Q: What does r2SCAN+U+rVV10 give for InGeF7 [Pnma] (no spin)?
A: The ρ$_{calc}$ is 4.47 g/cm^3.